{"compound": "Al7N2As5", "space_group": "Cm, No. 8", "system": "silicon substitutional on arsenic (SiAs) (site 3 of 3), sublattice concentration 1/10", "method": "r²SCAN", "substitution energy E_sub [eV]": 2.09}
{"compound": "Cu4In3AlSe8", "space_group": "P1, No. 1", "system": "tin substitutional on indium (SnIn) (site 3 of 3), sublattice concentration 1/6", "method": "GGA-PBEsol", "remark": "doubtful", "substitution energy E_sub [eV]": 0.93}